DFT results

r2SCAN-D4/SMD//B3LYP-D4 gives OH⁻-induced Ge–Ge cleavage of Ge(GeH3)(OH)2-GeH3 in water (cluster model for Ge) (plus 4 explicit H2O, etchant conc. 1 M, proceeding associatively) (remark: this method missed its lab check) a complexation free energy at 25 °C (reactant complex minus separated reactants) of -2.9 kJ mol⁻¹, a G(TS1) − G(separated reactants) for Ge–O bond formation with H transfer at 25 °C of 23.5 kJ mol⁻¹, a Gibbs free energy of the first intermediate (adduct) relative to the separated reactants at 25 °C of 22.6 kJ mol⁻¹, a ΔG(separated reactants → TS2) for Ge–Ge bond cleavage at 25 °C of 54.1 kJ mol⁻¹, a relative free energy of the bond-cleaved second intermediate bearing a new group on its center (25 °C, sum of isolated reactants set to zero) of 43.5 kJ mol⁻¹ and a Gibbs free energy of TS3 (H transfer) relative to the separated reactants at 25 °C of 52.0 kJ mol⁻¹.
r2SCAN+rVV10 gives the etch step (*Ge)(*GeF)2GeF + H2O(g) → (*Ge)(*GeF)2Ge(OH) + HF(g) (H2O replacing F) on Ge(110), with one F on each top Ge atom (1.36 nm² cell) (remark: its k-points omit Γ, so the gap may be too wide) a vacuum-referenced highest occupied eigenvalue of the slab prior to the step of -7.59 eV, an energy of the lowest unoccupied state of the initial slab, referenced to vacuum of -5.52 eV, a highest occupied orbital energy ε_HOMO of the slab relative to E_vac (post-step, any volatile product removed) of -7.45 eV and a lowest unoccupied energy level of the slab relative to vacuum after the reaction step and removal of any gaseous product of -5.41 eV.